Simulation summary

α-cristobalite SiO2(101) surface with 4.9 NH2 groups per nm², etch step (*O)2SiF2 + HF(g) → (*O)SiF3 + *OH (HF breaking the Si-O back bond, with a neighbouring group of the surface as the proton's relay; once the site has reacted with 1 HF), 1.63 nm² slab model; RPBE//r2SCAN+rVV10 (remark: r2SCAN+rVV10 missed its lab check on barriers; the surface is metastable, as it has a lower form); E(TS) − E(adsorbed reactants) 0.93 eV; relative TS energy (separated reactants = 0) 0.54 eV; reverse activation energy 0.81 eV